Q: What does DFT (r2SCAN) give for the (010) surface plane of orthorhombic BeCsBr3 in Cmc2_1 (t_film = 21.4 Å) (remark: doubtful: the cells may differ in a second way, such as a distortion that only some of them made, so their differences needn't come from the stated change)?
A: The ionization potential is 6.67 eV.

Q: What does r²SCAN+SOC give for the (11-20) surface plane of rhombohedral IrKSe2 in R-3m (t_film = 7.7 Å)?
A: The ionization potential is 3.67 eV.